Substitutional S complexed with substitutional Sb (SSi–SbSi) in silicon (C3v-symmetric defect, net charge +1) was studied in PBEsol at r²SCAN's lattice, where its average distance between the defect S and its 3 neighbouring Si atoms in a supercell of 64 lattice sites sampled at a single k-point equals 2.298 angstrom.